Calculated properties

DD-PBE0 on HSE06 geometries gives an Ir dopant on a Si site in 4H-CSi (4H host, h site of the Si sublattice, -2 charge state, spin-3/2, near-C3v symmetry) a total net spin on carbon atoms of 1.13 electrons, a total net spin on iridium atoms of 1.20 electrons and a total net spin on silicon atoms of 0.67 electrons.